DFT results

## Cd3Hg2SeTe4 [Imm2]
PBEsol+D3(BJ) results
remark: doubtful: it includes the strain energy of another functional's geometry
ΔEf: -0.16 eV per atom

## Pt3ScTi3Y2 [Amm2]
r2SCAN results
mass density: 8.802 g/cm^3
mean distance to the closest neighbouring atom: 2.651 Å
a-axis lattice constant: 4.563 Å
lattice constant b: 11.47 Å
c: 6.859 Å
average bond length from Sc to its 15 closest atoms: 3.227 Å

## Au5AgZn4 [P4/mmm], (110) surface, 8.6 Å film
HSE06 results
calculated VBM–CBM gap: 0.00 eV

## Br5NiRb2 [I4mm]
PBEsol results
me*: 1.32 mₑ

## As3SbTe6 [P2_1/m], P_As (site 1 of 3), 1 in 12
HSE06+D3(BJ) results
remark: doubtful: it includes the strain energy of another functional's geometry
substitution energy E_sub: 0.45 eV

## Al6P5As [C2]
PBEsol results
directional harmonic mean hole mass ⟨1/mh*⟩⁻¹: 0.325 mₑ
GH: 44.62 GPa
VRH Young's modulus: 113.8 GPa
Γ-point frequency of the computational cell's topmost phonon branch: 432.5 1/cm
VRH Poisson's ratio: 0.275
Vickers hardness HV from an empirical formula: 6.737 GPa

## FeGa5 [I4/mcm], Co_Fe, 1 in 8
PBEsol results
substitution energy E_sub: -0.46 eV

## BCoMg [P4/nmm]
PBEsol results
D(E) averaged from about 0.2 eV below to about 0.2 eV above EF: 0.219 states/eV per atom
GH: 80.45 GPa
VRH Young's modulus: 193.3 GPa
elastic constant C11: 243.5 GPa
elastic constant C12: 79.68 GPa
elastic constant C13: 72.70 GPa